Formula & Symmetry & System & Method & Remark & Result \\
\hline
tetragonal Ag1 Bi1 Br1 Cs2 I5 & I4mm & - & r²SCAN & - & V/N 43 Å³/atom \\
monoclinic N6 Ta1 Ti5 & C2/m & neutral He interstitial (He$_{i}$), 36-atom host supercell & r²SCAN & - & maximum host-atom displacement Δr$_{max}$ 0.190 Å \\
monoclinic As2 Ga3 In3 N4 & Cm & neutral In vacancy (V$_{In}$) (next to 3 N), 36-atom cell, chemical potentials of the pure elements & SevenNet-l3i5 (machine-learned potential) & - & energy of formation 2.2 eV \\
monoclinic Al2 Ga2 Mn3 O12 Y1 & C2/m & - & LDA & not the ground state; doubtful: it includes the strain energy of another functional's geometry & formation energy from the elements -2.6 eV atom⁻¹ \\
orthorhombic Cl3 Li1 Zn1 & Cmc2$_1$ & nanosheet, 3-layer slab & HSE03 & - & electron affinity 2.8 eV \\
orthorhombic Hf2 N1 Ti1 & Immm & - & TASK & - & DOS near E$_F$ (about ±0.2 eV) 0.422 states/eV per atom; ⟨v$_F$⟩ 4.227 10⁵ m/s \\
trigonal Pt2 Se3 Te3 Ti1 & P3m1 & Bi on the Te site (Bi$_{Te}$) (site 3 of 3), 1/12 substitution & optPBE-vdW & doubtful: it includes the strain energy of another functional's geometry & ΔE$_{sub}$ 0.2 eV \\
trigonal Ba2 Ca1 S3 & P$\bar{3}$m1 & Na on the Ba site (Na$_{Ba}$), 1/8 substitution & HSE06 & doubtful & total magnetic moment per cell 0.250 Bohr magnetons; largest on-site spin moment 0.024 Bohr magnetons \\